At the ωB97M-V//ωB97X-D3(BJ) level, the gas-phase reaction Hf(MeCp)2(CH3)2 + SiH3OH → Hf(OSiH3)(MeCp)(CH3)2 + MeCpH (second reactant: a molecular model of a lone silanol, in its smallest model; surface modeled: silica; MeCpH: 1-methylcyclopentadiene) shows a Eckart tunneling factor at the highest transition state (100 °C) of 2.8, a Eckart tunneling factor at the highest transition state (200 °C) of 1.9, a Eckart tunneling factor at the highest transition state (300 °C) of 1.5 and a Eckart tunneling factor at the highest transition state (400 °C) of 1.3.
According to ωB97M-V//ωB97X-D3(BJ), the gas-phase abstraction Ir(MeCp)(cod) + H → Ir(cyclo[CH2CH2CHCHCH2CHCHCH])(MeCp) + H2 (cod: 1,5-cyclooctadiene) has a Eckart tunneling factor at the highest transition state (100 °C) of 2.9, a Eckart tunneling factor at the highest transition state (200 °C) of 2, a Eckart tunneling factor at the highest transition state (300 °C) of 1.6 and a Eckart tunneling factor at the highest transition state (400 °C) of 1.4.
According to ωB97M-V//ωB97X-D3(BJ), the homogeneous gas reaction in which Rh(CH2CHCH2)3 and AlCl3 swap ligands to yield Rh(CH2CHCH2)2Cl and Al(CH2CHCH2)Cl2 has a Eckart tunneling factor at the highest transition state (100 °C) of 1, a Eckart tunneling factor at the highest transition state (200 °C) of 1, a Eckart tunneling factor at the highest transition state (300 °C) of 1 and a Eckart tunneling factor at the highest transition state (400 °C) of 1.
At the ωB97M-V//ωB97X-D3(BJ) level, the gas-phase reaction CoCp(CO)2 + Si(NH2)4 → Co(NH2)(CO)2 + Si(NH2)3(cyclo[CHCHCHCHCH]) (second reactant: a molecular model of an amino group; surface modeled: silicon nitride) (remark: another of the model's groups binds in the highest saddle, which may lie too low) shows a Eckart tunneling factor at the highest transition state (100 °C, triplet path) of 1, a Eckart tunneling factor at the highest transition state (200 °C, triplet path) of 1, a Eckart tunneling factor at the highest transition state (300 °C, triplet path) of 1 and a Eckart tunneling factor at the highest transition state (400 °C, triplet path) of 1.
At the ωB97M-V//ωB97X-D3(BJ) level, the gas-phase addition MoO2I2 + N2H4 → MoO(NH2NH)(OH)I2 shows a Eckart tunneling factor at the highest transition state (100 °C) of 6.5, a Eckart tunneling factor at the highest transition state (200 °C) of 2.9, a Eckart tunneling factor at the highest transition state (300 °C) of 2 and a Eckart tunneling factor at the highest transition state (400 °C) of 1.6.
According to ωB97M-V//ωB97X-D3(BJ), the gas-phase reaction HN(CH3)2 + SiH(OSiH3)3 → H2 + Si(OSiH3)3(N(CH3)2) (second reactant: a molecular model of a hydride; surface modeled: silica) has a Eckart tunneling factor at the highest transition state (100 °C) of 1.5, a Eckart tunneling factor at the highest transition state (200 °C) of 1.3, a Eckart tunneling factor at the highest transition state (300 °C) of 1.2 and a Eckart tunneling factor at the highest transition state (400 °C) of 1.1.
At the ωB97M-V//ωB97X-D3(BJ) level, the homogeneous gas-phase silylation step AlH(CH3)2 + SiH4 → AlH(SiH3)(CH3) + CH4 shows a Eckart tunneling factor at the highest transition state (100 °C) of 4.9, a Eckart tunneling factor at the highest transition state (200 °C) of 2.4, a Eckart tunneling factor at the highest transition state (300 °C) of 1.8 and a Eckart tunneling factor at the highest transition state (400 °C) of 1.5.
According to ωB97M-V//ωB97X-D3(BJ), RuOF4 + CH3OH → Ru(CH3O)(OH)F4 (addition, gas phase) (remark: spin-contaminated) has a Eckart tunneling factor at the highest transition state (100 °C, triplet path) of 2.9, a Eckart tunneling factor at the highest transition state (200 °C, triplet path) of 1.9, a Eckart tunneling factor at the highest transition state (300 °C, triplet path) of 1.5 and a Eckart tunneling factor at the highest transition state (400 °C, triplet path) of 1.3.